{"compound": "gas-phase electron-impact dissociative ionization CuH + e⁻ → H⁺ + Cu + 2e⁻", "method": "B2GP-PLYP-D3(BJ)//ωB97X-D3(BJ)", "remark": "not checked against measurements", "thermochemical threshold energy at 0 K [eV]": 16.17}
{"compound": "the gas-phase dissociative electron attachment e⁻ + SiCl2(OtBu) → SiCl2⁻ + OtBu", "method": "B2GP-PLYP-D3(BJ)//ωB97X-D3(BJ)", "remark": "not checked against measurements", "thermochemical threshold energy at 0 K [eV]": 2.06}
{"compound": "loss of H⁻ from CH₂FCHF on gas-phase electron attachment to leave neutral CH₂FCF", "system": "parent molecule: 1,2-difluoroethyl radical", "method": "CCSD(T)//ωB97X-D3(BJ)", "remark": "not checked against measurements", "thermochemical threshold energy at 0 K [eV]": 3.07}
{"compound": "dissociative electron ionisation of an isolated TiI₄ molecule into TiI₃⁺, atomic iodine and 2 outgoing electrons", "method": "r²SCAN-D4//ωB97X-D3(BJ)", "remark": "not checked against measurements; includes a large, rough spin-orbit shift", "thermochemical threshold energy at 0 K [eV]": 10.70}
{"compound": "the gas-phase dissociative ionization e⁻ + FeCpH(CO) → FeCp(CO) + H⁺ + 2 e⁻", "method": "r²SCAN-D4//ωB97X-D3(BJ)", "remark": "not checked against measurements", "thermochemical threshold energy at 0 K [eV]": 15.99}
{"compound": "dissociative electron ionisation of isolated GaH(OH₂) (products: GaH, H₂O⁺, 2 e⁻)", "method": "r²SCAN-D4//ωB97X-D3(BJ)", "remark": "not checked against measurements", "thermochemical threshold energy at 0 K [eV]": 12.67}
{"compound": "gas-phase dissociative electron attachment e⁻ + GaMe2(PH3) → GaMe2⁻ + PH3", "method": "ωB97M-V//ωB97X-D3(BJ)", "remark": "not checked against measurements", "thermochemical threshold energy at 0 K [eV]": -0.77}
{"compound": "gas-phase ion-pair formation e⁻ + PtHMe3 → PtHMe2⁺ + CH3⁻ + e⁻", "method": "B2GP-PLYP-D3(BJ)//ωB97X-D3(BJ)", "remark": "not checked against measurements", "thermochemical threshold energy at 0 K [eV]": 8.70}
{"compound": "ZnCl⁻ formation by electron attachment to gas-phase ZnClBr with loss of a neutral bromine atom", "method": "ωB97M-V//ωB97X-D3(BJ)", "remark": "not checked against measurements", "thermochemical threshold energy at 0 K [eV]": 1.65}
{"compound": "gas-phase dissociative ionization e⁻ + Nb(NMe2) → Nb⁺ + NMe2 + 2 e⁻", "method": "B2GP-PLYP-D3(BJ)//ωB97X-D3(BJ)", "remark": "not checked against measurements; an atom's spin-orbit lowering may be too small", "thermochemical threshold energy at 0 K [eV]": 10.25}
{"compound": "dissociative electron ionisation of an isolated CH₃CHF molecule into CH₃CF⁺, atomic hydrogen and 2 outgoing electrons", "system": "parent molecule: 1-fluoroethyl radical", "method": "ωB97M-V//ωB97X-D3(BJ)", "remark": "not checked against measurements", "thermochemical threshold energy at 0 K [eV]": 12.63}
{"compound": "gas-phase dissociative ionization e⁻ + CoCp(CO)(N2) → CoCp(CO)⁺ + N2 + 2 e⁻", "method": "B2GP-PLYP-D3(BJ)//ωB97X-D3(BJ)", "remark": "not checked against measurements; a ground state's spin is unsure", "thermochemical threshold energy at 0 K [eV]": 8.84}
{"compound": "gas-phase dissociative ionization e⁻ + ZnH(OiPr) → ZnH⁺ + OiPr + 2 e⁻", "method": "r²SCAN-D4//ωB97X-D3(BJ)", "remark": "not checked against measurements", "thermochemical threshold energy at 0 K [eV]": 11.73}
{"compound": "dissociative electron attachment to gas-phase SiH₂(vinyl) yielding SiH₂⁻ and neutral C₂H₃", "method": "PBE0-D3(BJ)//ωB97X-D3(BJ)", "remark": "not checked against measurements", "thermochemical threshold energy at 0 K [eV]": 2.11}
{"compound": "SnCl₂⁻ formation by electron attachment to gas-phase SnHCl₂ with loss of a neutral hydrogen atom", "method": "PBE0-D3(BJ)//ωB97X-D3(BJ)", "remark": "not checked against measurements", "thermochemical threshold energy at 0 K [eV]": -0.59}
{"compound": "gas-phase dissociative ionization e⁻ + Si(CH2tBu)(OMe)3 → Si(OMe)3 + CH2tBu⁺ (rearranged) + 2 e⁻", "method": "ωB97M-V//ωB97X-D3(BJ)", "remark": "not checked against measurements", "thermochemical threshold energy at 0 K [eV]": 10.50}
{"compound": "gas-phase dissociative ionization e⁻ + P(NMe2) → P + NMe2⁺ + 2 e⁻", "method": "ωB97M-V//ωB97X-D3(BJ)", "remark": "not checked against measurements; a ground state's spin is unsure; the ion is taken intact, though it has a lower isomer", "thermochemical threshold energy at 0 K [eV]": 11.82}
{"compound": "Cl atom loss from gaseous TaCl₄(NSi₂H₆) upon electron attachment, with rearrangement of the TaCl₃(NSi₂H₆)⁻ fragment", "method": "PBE0-D3(BJ)//ωB97X-D3(BJ)", "remark": "not checked against measurements", "thermochemical threshold energy at 0 K [eV]": 1.83}
{"compound": "dissociative electron ionisation of an isolated CBrI molecule into CBr⁺, atomic iodine and 2 outgoing electrons", "method": "r²SCAN-D4//ωB97X-D3(BJ)", "thermochemical threshold energy at 0 K [eV]": 11.03}
{"compound": "gas-phase dissociative electron attachment e⁻ + SiHMe(OEt) → SiMe(OEt) + H⁻", "method": "PBE0-D3(BJ)//ωB97X-D3(BJ)", "remark": "not checked against measurements", "thermochemical threshold energy at 0 K [eV]": 1.76}
{"compound": "SiClI⁻ formation by electron attachment to gas-phase SiCl₂I with loss of a neutral chlorine atom", "method": "r²SCAN-D4//ωB97X-D3(BJ)", "remark": "not checked against measurements", "thermochemical threshold energy at 0 K [eV]": 1.52}
{"compound": "gas-phase dissociative electron attachment e⁻ + SiBr(OMe)3 → SiBr(OMe)2⁻ + OCH3", "method": "r²SCAN-D4//ωB97X-D3(BJ)", "remark": "not checked against measurements", "thermochemical threshold energy at 0 K [eV]": 2.84}
{"compound": "loss of H⁻ from RhH(CO)₃ on gas-phase electron attachment to leave neutral Rh(CO)₃", "method": "B2GP-PLYP-D3(BJ)//ωB97X-D3(BJ)", "remark": "not checked against measurements", "thermochemical threshold energy at 0 K [eV]": 2.45}
{"compound": "fragmentation of an isolated ZrF₂(OH)₂ molecule into ZrF₂(OH)⁻ and OH upon electron attachment", "method": "PBE0-D3(BJ)//ωB97X-D3(BJ)", "remark": "not checked against measurements", "thermochemical threshold energy at 0 K [eV]": 4.69}
{"compound": "gas-phase ion-pair formation e⁻ + Sb(SiMe3) → Sb⁻ + SiMe3⁺ + e⁻", "method": "ωB97M-V//ωB97X-D3(BJ)", "remark": "not checked against measurements", "thermochemical threshold energy at 0 K [eV]": 7.37}
{"compound": "the gas-phase dissociative electron attachment e⁻ + CFBrI2 → CFBrI⁻ + I", "method": "r²SCAN-D4//ωB97X-D3(BJ)", "remark": "not checked against measurements", "thermochemical threshold energy at 0 K [eV]": -0.73}
{"compound": "gas-phase dissociative electron attachment e⁻ + Al(iBu)Cl2 → Al(iBu)Cl + Cl⁻", "method": "B2GP-PLYP-D3(BJ)//ωB97X-D3(BJ)", "remark": "not checked against measurements", "thermochemical threshold energy at 0 K [eV]": 1.53}
{"compound": "gas-phase EI fragmentation pathway C₅F₁₀O + e⁻ → (CF₃)₂CFC(O)CF₂ + F⁺ + 2e⁻", "system": "parent molecule: perfluoro(3-methyl-2-butanone)", "method": "PBE0-D3(BJ)//ωB97X-D3(BJ)", "thermochemical threshold energy at 0 K [eV]": 21.97}
{"compound": "gas-phase dissociative electron attachment e⁻ + BCl2(OPh) → BCl2 + OPh⁻", "method": "ωB97M-V//ωB97X-D3(BJ)", "remark": "not checked against measurements", "thermochemical threshold energy at 0 K [eV]": 2.80}
{"compound": "the gas-phase dissociative ionization e⁻ + C(OH)2 → C(OH)⁺ + OH + 2 e⁻", "method": "CCSD(T)//ωB97X-D3(BJ)", "remark": "not checked against measurements", "thermochemical threshold energy at 0 K [eV]": 12.58}
{"compound": "dissociative electron ionisation of an isolated SiHFBr₂ molecule into SiHBr₂⁺, atomic fluorine and 2 outgoing electrons", "method": "ωB97M-V//ωB97X-D3(BJ)", "remark": "not checked against measurements", "thermochemical threshold energy at 0 K [eV]": 14.07}
{"compound": "gas-phase electron-impact dissociative ionization TeF + e⁻ → F⁺ + Te + 2e⁻", "method": "ωB97M-V//ωB97X-D3(BJ)", "remark": "not checked against measurements", "thermochemical threshold energy at 0 K [eV]": 20.93}